| compound | symmetry | system | functional | remark | result | experiment |
|---|---|---|---|---|---|---|
| Pb3Ge2Te5 | R-3m | - | PET-OMat-S (machine-learned potential) | - | shear modulus (Hill average) 23.99 GPa; Young's modulus (Hill average) 60.86 GPa; elastic constant C11 73.81 GPa; elastic constant C12 21.99 GPa; elastic constant C13 34.59 GPa; elastic constant C33 64.04 GPa | - |
| HfSi2O6 | C2/c | - | MACE-MPA-0 (machine-learned potential) | - | shear modulus (Hill average) 54.54 GPa; Young's modulus (Hill average) 137.2 GPa; Poisson's ratio (Hill average) 0.258; longitudinal speed of sound in a polycrystal 5.961 km/s; transverse speed of sound in a polycrystal 3.404 km/s; elastic Debye temperature 479.4 K | - |
| AuLiTe | Fddd | - | PET-OMAD-S (machine-learned potential) | - | shear modulus (Hill average) 5.66 GPa; Young's modulus (Hill average) 15.83 GPa | - |
| TiZrMn2O6 | R3 | - | SevenNet-0 (machine-learned potential) | not the ground state | shear modulus (Hill average) 42.93 GPa; Young's modulus (Hill average) 116.3 GPa; elastic constant C11 213.7 GPa; elastic constant C12 126.0 GPa; elastic constant C13 89.54 GPa; elastic constant C33 178.6 GPa | - |
| NaAsS2 | R-3m | pressurized to 4.5 GPa | MACE-MPA-0 (machine-learned potential) | - | shear modulus (Hill average) 35.35 GPa; Young's modulus (Hill average) 90.56 GPa; elastic constant C11 130.2 GPa; elastic constant C12 41.77 GPa; elastic constant C13 49.31 GPa; elastic constant C33 87.53 GPa | - |
| fcc lithium | - | - | PET-OMAD-S (machine-learned potential) | - | shear modulus (Hill average) 6.42 GPa; Young's modulus (Hill average) 16.61 GPa; elastic constant C11 17.18 GPa; elastic constant C12 11.55 GPa; elastic constant C44 11.04 GPa | Li (Im-3m): Young's modulus 11.47 GPa; Li (phase not stated): shear modulus 4.2 GPa (83 K, low reliability) |
| MgZnO2 | P3m1 | - | DFT (PBEsol) | - | shear modulus (Hill average) 43.09 GPa; Young's modulus (Hill average) 116.5 GPa; elastic constant C11 198.0 GPa; elastic constant C12 112.1 GPa; elastic constant C13 98.28 GPa | - |
| NiPtCoAl | Pmm2 | - | PET-OMat-S (machine-learned potential) | - | shear modulus (Hill average) 72.82 GPa; Young's modulus (Hill average) 192.5 GPa; Poisson's ratio (Hill average) 0.322; longitudinal speed of sound in a polycrystal 5.001 km/s; transverse speed of sound in a polycrystal 2.563 km/s; elastic Debye temperature 366.1 K | - |
| YGa2N3 | P3m1 | - | PET-OMat-S (machine-learned potential) | doubtful: the cell is unstable against strain in DFT | shear modulus (Hill average) 43.14 GPa; Young's modulus (Hill average) 116.3 GPa; elastic constant C11 220.5 GPa; elastic constant C12 75.72 GPa; elastic constant C13 69.80 GPa; elastic constant C33 287.8 GPa | - |
| ZnCdSe2 | P3m1 | - | Stillinger-Weber (force field) | - | shear modulus (Hill average) 30.08 GPa; Young's modulus (Hill average) 77.37 GPa; elastic constant C11 112.2 GPa; elastic constant C12 43.29 GPa; elastic constant C13 34.61 GPa; elastic constant C33 95.79 GPa | - |
| CdSnPBi | R3m | - | PBE+D3(BJ) | - | shear modulus (Hill average) 11.52 GPa; Young's modulus (Hill average) 31.51 GPa; elastic constant C11 77.06 GPa; elastic constant C12 36.67 GPa; elastic constant C13 17.66 GPa; elastic constant C33 65.22 GPa | - |
| Zn4MgO5 | R3m | - | rigid-ion Morse (force field) | - | shear modulus (Hill average) 36.23 GPa; Young's modulus (Hill average) 100.3 GPa; elastic constant C11 216.3 GPa; elastic constant C12 118.0 GPa; elastic constant C13 100.4 GPa; elastic constant C33 233.7 GPa | - |